Relaxed structures from a DFT study of atomic H adsorbed on Ru/Si-terminated CsCl-type RuSi(110) precovered with 10.3 F per nm²

They can include metastable forms and reference structures, such as a clean host or a free molecule. Learned potentials proposed many of the starting structures, and made any amorphous part.

A slab (F10HRu32Si32), relaxed in rev-vdW-DF2 with the first 32 atoms held:
75
Lattice="10.1525 0 0 -3.3842 9.5719 0 0 0 22.5" pbc="T T F"
Ru 0.846 1.196 6
Si 3.384 1.196 6
Ru 5.922 1.196 6
Si 8.46 1.196 6
Si 0 3.59 6
Ru 2.538 3.59 6
Si 5.076 3.59 6
Ru 7.614 3.59 6
Ru -0.846 5.982 6
Si 1.692 5.982 6
Ru 4.23 5.982 6
Si 6.768 5.982 6
Si -1.692 8.375 6
Ru 0.846 8.375 6
Si 3.384 8.375 6
Ru 5.922 8.375 6
Si 0 0 8.072
Ru 2.538 0 8.072
Si 5.076 0 8.072
Ru 7.614 0 8.072
Ru -0.846 2.393 8.072
Si 1.692 2.393 8.072
Ru 4.23 2.393 8.072
Si 6.768 2.393 8.072
Si -1.692 4.786 8.072
Ru 0.846 4.786 8.072
Si 3.384 4.786 8.072
Ru 5.922 4.786 8.072
Ru -2.538 7.179 8.072
Si 0 7.179 8.072
Ru 2.538 7.179 8.072
Si 5.076 7.179 8.072
Ru 0.849 1.207 9.931
Ru 4.225 5.988 9.937
Ru 5.912 8.389 9.919
Ru 5.95 1.194 10.05
Ru 2.553 3.58 10.01
Si 0.087 3.603 10.127
Ru 7.64 3.656 10.121
Ru 0.84 8.322 10.131
Si -1.756 8.453 10.119
Si 8.475 1.202 10.227
Si 5.107 3.591 10.226
Si 1.726 6.011 10.191
Si 6.73 6.009 10.209
Si 3.432 1.287 10.258
Ru -0.932 6.053 10.316
Si 3.393 8.439 10.305
Ru 2.332 0.205 12.122
Ru -0.549 2.289 12.115
Ru 1.013 4.759 12.094
Ru 5.476 5.153 12.101
Ru 3.016 6.88 12.101
Ru 7.29 7.473 12.09
Ru 4.141 2.543 12.229
Si -1.442 4.479 12.201
Si -0.359 7.517 12.201
Ru 4.749 9.341 12.217
Si 1.761 2.61 12.977
Si 3.309 4.678 13.082
Si 0.199 0.061 13.191
Si 5.126 7.226 13.266
F 6.294 2.409 13.442
Si 7.774 1.673 13.536
F 7.965 4.984 13.572
F 0.213 6.795 13.571
H 3.816 9.544 13.594
Si 3.853 0.57 13.806
F 1.728 9.137 13.958
F 1.586 2.6 14.592
F 3.314 4.807 14.696
F 0.2 0.07 14.799
F 5.194 7.139 14.867
F 8.052 1.853 15.095
F 3.683 1.044 15.316

A slab (F10HRu32Si32), relaxed in rev-vdW-DF2 with the first 32 atoms held:
75
Lattice="10.1525 0 0 -3.3842 9.5719 0 0 0 22.5" pbc="T T F"
Ru 0.846 1.196 6
Si 3.384 1.196 6
Ru 5.922 1.196 6
Si 8.46 1.196 6
Si 0 3.59 6
Ru 2.538 3.59 6
Si 5.076 3.59 6
Ru 7.614 3.59 6
Ru -0.846 5.982 6
Si 1.692 5.982 6
Ru 4.23 5.982 6
Si 6.768 5.982 6
Si -1.692 8.375 6
Ru 0.846 8.375 6
Si 3.384 8.375 6
Ru 5.922 8.375 6
Si 0 0 8.072
Ru 2.538 0 8.072
Si 5.076 0 8.072
Ru 7.614 0 8.072
Ru -0.846 2.393 8.072
Si 1.692 2.393 8.072
Ru 4.23 2.393 8.072
Si 6.768 2.393 8.072
Si -1.692 4.786 8.072
Ru 0.846 4.786 8.072
Si 3.384 4.786 8.072
Ru 5.922 4.786 8.072
Ru -2.538 7.179 8.072
Si 0 7.179 8.072
Ru 2.538 7.179 8.072
Si 5.076 7.179 8.072
Ru 0.844 1.186 9.931
Ru 2.548 3.577 9.919
Ru 4.236 5.977 9.937
Ru 5.896 1.2 10.05
Ru 5.908 8.386 10.01
Si 0.065 3.513 10.119
Ru 7.622 3.644 10.131
Ru 0.821 8.31 10.12
Si -1.779 8.362 10.126
Si 3.37 1.191 10.227
Si 1.732 5.957 10.209
Si 6.735 5.955 10.193
Si 3.354 8.374 10.226
Si 8.413 1.105 10.259
Si 5.068 3.527 10.305
Ru -0.76 5.914 10.316
Ru 2.24 0.104 12.115
Ru -0.64 2.189 12.122
Ru 1.17 4.492 12.089
Ru 5.446 5.084 12.101
Ru 2.985 6.814 12.102
Ru 7.449 7.207 12.095
Ru 3.711 2.624 12.216
Si -1.332 4.449 12.2
Si -0.249 7.487 12.201
Ru 4.318 9.423 12.23
Si 6.699 9.357 12.979
Si 5.153 7.286 13.081
Si 1.493 2.333 13.191
Si 3.335 4.74 13.265
F 2.167 9.557 13.441
Si 4.069 0.719 13.535
H 4.64 2.421 13.596
F 8.249 5.172 13.57
F 0.498 6.983 13.572
Si 7.986 1.83 13.799
F 6.729 2.839 13.946
F -3.286 9.369 14.594
F 5.144 7.16 14.695
F 1.492 2.324 14.8
F 3.265 4.827 14.866
F 3.793 0.536 15.093
F 8.149 1.36 15.312

A slab (F10HRu32Si32), relaxed in rev-vdW-DF2 with the first 32 atoms held:
75
Lattice="10.1525 0 0 -3.3842 9.5719 0 0 0 22.5" pbc="T T F"
Ru 0.846 1.196 6
Si 3.384 1.196 6
Ru 5.922 1.196 6
Si 8.46 1.196 6
Si 0 3.59 6
Ru 2.538 3.59 6
Si 5.076 3.59 6
Ru 7.614 3.59 6
Ru -0.846 5.982 6
Si 1.692 5.982 6
Ru 4.23 5.982 6
Si 6.768 5.982 6
Si -1.692 8.375 6
Ru 0.846 8.375 6
Si 3.384 8.375 6
Ru 5.922 8.375 6
Si 0 0 8.072
Ru 2.538 0 8.072
Si 5.076 0 8.072
Ru 7.614 0 8.072
Ru -0.846 2.393 8.072
Si 1.692 2.393 8.072
Ru 4.23 2.393 8.072
Si 6.768 2.393 8.072
Si -1.692 4.786 8.072
Ru 0.846 4.786 8.072
Si 3.384 4.786 8.072
Ru 5.922 4.786 8.072
Ru -2.538 7.179 8.072
Si 0 7.179 8.072
Ru 2.538 7.179 8.072
Si 5.076 7.179 8.072
Ru 0.841 1.188 9.93
Ru 2.533 3.578 9.911
Ru 4.234 5.98 9.937
Ru 5.897 1.218 10.049
Ru 5.91 8.388 10.008
Si 0.063 3.52 10.128
Ru 7.629 3.648 10.133
Ru 0.831 8.309 10.12
Si -1.771 8.388 10.142
Si 3.382 1.188 10.216
Si 5.088 3.582 10.247
Si 1.731 5.955 10.21
Si 6.728 5.963 10.191
Si 3.367 8.405 10.22
Si 8.428 1.121 10.275
Ru -0.751 5.911 10.323
Ru 2.307 0.144 12.113
Ru -0.614 2.207 12.141
Ru 1.175 4.509 12.099
Ru 5.494 5.046 12.129
Ru 2.988 6.843 12.083
Ru 7.469 7.205 12.078
Ru 3.783 2.668 12.164
Si -1.35 4.455 12.222
Si -0.225 7.5 12.205
Ru 4.364 9.434 12.243
H 5.152 3.3 12.933
Si 6.75 9.36 12.935
Si 5.17 7.291 13.053
Si 1.54 2.354 13.187
Si 3.324 4.78 13.247
F 2.272 9.545 13.403
Si 4.212 0.798 13.486
F 8.235 5.145 13.61
F 0.485 6.999 13.595
Si 8.122 1.766 13.906
F 6.765 2.598 14.166
F -3.152 9.311 14.542
F 5.184 7.154 14.666
F 1.56 2.337 14.795
F 3.294 4.835 14.849
F 4.009 0.715 15.065
F 8.477 1.35 15.4

A slab (F10HRu32Si32), relaxed in rev-vdW-DF2 with the first 32 atoms held:
75
Lattice="10.1525 0 0 -3.3842 9.5719 0 0 0 22.5" pbc="T T F"
Ru 0.846 1.196 6
Si 3.384 1.196 6
Ru 5.922 1.196 6
Si 8.46 1.196 6
Si 0 3.59 6
Ru 2.538 3.59 6
Si 5.076 3.59 6
Ru 7.614 3.59 6
Ru -0.846 5.982 6
Si 1.692 5.982 6
Ru 4.23 5.982 6
Si 6.768 5.982 6
Si -1.692 8.375 6
Ru 0.846 8.375 6
Si 3.384 8.375 6
Ru 5.922 8.375 6
Si 0 0 8.072
Ru 2.538 0 8.072
Si 5.076 0 8.072
Ru 7.614 0 8.072
Ru -0.846 2.393 8.072
Si 1.692 2.393 8.072
Ru 4.23 2.393 8.072
Si 6.768 2.393 8.072
Si -1.692 4.786 8.072
Ru 0.846 4.786 8.072
Si 3.384 4.786 8.072
Ru 5.922 4.786 8.072
Ru -2.538 7.179 8.072
Si 0 7.179 8.072
Ru 2.538 7.179 8.072
Si 5.076 7.179 8.072
Ru 4.226 5.98 9.929
Ru 5.928 8.395 9.942
Ru 0.82 1.221 9.95
Ru 2.55 3.567 9.999
Ru 5.937 1.173 10.052
Ru 7.646 3.638 10.122
Ru 0.832 8.299 10.12
Si -1.757 8.452 10.121
Si 8.456 1.174 10.241
Si 3.4 1.257 10.243
Si 0.086 3.558 10.155
Si 5.101 3.558 10.2
Si 1.715 5.979 10.194
Si 6.727 5.998 10.203
Si 3.342 8.392 10.225
Ru -0.925 6.036 10.308
Ru 2.357 0.161 12.115
Ru 1.011 4.717 12.085
Ru 5.485 5.091 12.078
Ru 3.07 6.871 12.101
Ru 7.309 7.425 12.093
Ru -0.614 2.266 12.204
Ru 4.119 2.535 12.195
Si -1.474 4.508 12.174
Si -0.342 7.484 12.21
Ru 4.612 9.246 12.162
Si 1.738 2.531 12.968
Si 0.158 0.021 13.124
Si 3.301 4.661 13.075
Si 5.157 7.152 13.262
Si 7.721 1.585 13.542
F 6.354 2.506 13.48
F 8.063 5.008 13.607
F 0.29 6.815 13.581
Si 3.992 0.53 13.696
F 1.996 9.24 13.716
H -0.834 2.612 13.806
F 1.681 2.529 14.592
F 0.15 0.016 14.737
F 3.315 4.774 14.689
F 5.212 7.111 14.865
F 7.726 1.255 15.102
F 3.853 0.874 15.244

A slab (F10HRu32Si32), relaxed in rev-vdW-DF2 with the first 32 atoms held:
75
Lattice="10.1525 0 0 -3.3842 9.5719 0 0 0 22.5" pbc="T T F"
Ru 0.846 1.196 6
Si 3.384 1.196 6
Ru 5.922 1.196 6
Si 8.46 1.196 6
Si 0 3.59 6
Ru 2.538 3.59 6
Si 5.076 3.59 6
Ru 7.614 3.59 6
Ru -0.846 5.982 6
Si 1.692 5.982 6
Ru 4.23 5.982 6
Si 6.768 5.982 6
Si -1.692 8.375 6
Ru 0.846 8.375 6
Si 3.384 8.375 6
Ru 5.922 8.375 6
Si 0 0 8.072
Ru 2.538 0 8.072
Si 5.076 0 8.072
Ru 7.614 0 8.072
Ru -0.846 2.393 8.072
Si 1.692 2.393 8.072
Ru 4.23 2.393 8.072
Si 6.768 2.393 8.072
Si -1.692 4.786 8.072
Ru 0.846 4.786 8.072
Si 3.384 4.786 8.072
Ru 5.922 4.786 8.072
Ru -2.538 7.179 8.072
Si 0 7.179 8.072
Ru 2.538 7.179 8.072
Si 5.076 7.179 8.072
Ru 0.871 1.235 10.005
Ru 5.936 1.182 10.024
Ru -0.846 5.983 9.964
Ru 4.22 5.983 9.976
Ru 0.837 8.376 10.042
Ru 5.956 8.379 9.975
Si -0.02 3.595 10.138
Ru 2.519 3.596 10.052
Ru 7.613 3.604 10.051
Si 8.47 1.202 10.249
Si 5.068 3.567 10.187
Si 1.712 6.015 10.207
Si 6.75 5.997 10.205
Si -1.716 8.342 10.168
Si 3.387 8.387 10.221
Si 3.422 1.222 10.284
Ru 0.669 4.876 12.048
Ru 2.422 0.024 12.133
Ru 9.296 2.4 12.132
Ru 5.744 4.849 12.074
Ru -2.406 7.067 12.128
Ru 2.669 7.148 12.107
Ru 4.035 2.574 12.216
Ru 4.557 9.34 12.162
Si 1.617 2.429 12.381
Si 8.245 4.603 12.551
Si 0.145 7.409 12.601
Si 3.187 4.842 12.652
Si 5.278 7.109 12.841
Si -3.259 9.381 12.909
F 6.014 2.329 13.531
H 3.579 9.394 13.532
Si 7.503 1.571 13.562
F 1.04 2.722 13.935
Si 3.53 0.69 14.025
F 8.057 4.633 14.185
F 0.342 7.151 14.214
F 3.024 4.843 14.277
F 5.276 6.922 14.455
F -3.266 9.476 14.528
F 4.92 0.088 14.562
F 7.838 1.687 15.11
F 2.921 1.315 15.355

A slab (F10Ru32Si32), relaxed in rev-vdW-DF2 with the first 32 atoms held:
74
Lattice="10.1525 0 0 -3.3842 9.5719 0 0 0 22.5" pbc="T T F"
Ru 0.846 1.196 6
Si 3.384 1.196 6
Ru 5.922 1.196 6
Si 8.46 1.196 6
Si 0 3.59 6
Ru 2.538 3.59 6
Si 5.076 3.59 6
Ru 7.614 3.59 6
Ru -0.846 5.982 6
Si 1.692 5.982 6
Ru 4.23 5.982 6
Si 6.768 5.982 6
Si -1.692 8.375 6
Ru 0.846 8.375 6
Si 3.384 8.375 6
Ru 5.922 8.375 6
Si 0 0 8.072
Ru 2.538 0 8.072
Si 5.076 0 8.072
Ru 7.614 0 8.072
Ru -0.846 2.393 8.072
Si 1.692 2.393 8.072
Ru 4.23 2.393 8.072
Si 6.768 2.393 8.072
Si -1.692 4.786 8.072
Ru 0.846 4.786 8.072
Si 3.384 4.786 8.072
Ru 5.922 4.786 8.072
Ru -2.538 7.179 8.072
Si 0 7.179 8.072
Ru 2.538 7.179 8.072
Si 5.076 7.179 8.072
Ru 0.846 1.19 9.921
Ru 2.538 3.568 9.942
Ru 4.232 5.982 9.935
Ru 5.911 1.217 10.05
Ru 5.91 8.39 10
Si 0.065 3.524 10.119
Ru 7.637 3.663 10.128
Ru 0.818 8.322 10.12
Si -1.78 8.389 10.129
Si 8.441 1.129 10.248
Si 3.393 1.216 10.24
Si 5.115 3.564 10.242
Si 1.732 5.974 10.215
Si 6.756 5.983 10.195
Si 3.353 8.398 10.204
Ru -0.762 5.934 10.334
Ru 2.267 0.153 12.106
Ru -0.626 2.216 12.117
Ru 1.178 4.518 12.1
Ru 5.402 5.119 12.1
Ru 3.003 6.857 12.095
Ru 7.442 7.259 12.102
Ru 3.835 2.709 12.178
Si -1.319 4.467 12.218
Si -0.258 7.521 12.217
Ru 4.343 9.425 12.203
Si 6.728 9.42 13.005
Si 5.164 7.307 13.113
Si 1.558 2.354 13.16
Si 3.329 4.802 13.281
F 2.14 9.497 13.408
Si 4.056 0.695 13.508
F 8.191 5.121 13.588
F 0.472 6.985 13.584
Si 7.857 1.847 13.676
F 6.469 2.708 13.675
F -3.336 9.451 14.624
F 5.15 7.199 14.726
F 1.551 2.372 14.77
F 3.274 4.844 14.884
F 3.994 0.871 15.091
F 8.004 1.546 15.232
